PBEsol predicts that VRe (P21/m) (+4.5% shear strain between [010] and [100]) has a density of states within about 0.2 eV of the Fermi level of 0.604 states/eV per atom, a mean Fermi velocity of 5.220 10⁵ m/s, an energy relative to the unstrained cell of 12.93 meV/atom and a shear stress of 6.742 GPa. OFR2 gives A15 tantalum a density of states within about 0.2 eV of the Fermi level of 0.901 states/eV per atom. revTPSS predicts that CaBe2Ge2-type YIr2Si2 (-2.4% [001] uniaxial strain) has a density of states within about 0.2 eV of the Fermi level of 0.476 states/eV per atom. LDA+U predicts that CuAg2O (C2/m, #12) has a density of states within about 0.2 eV of the Fermi level of 0.164 states/eV per atom.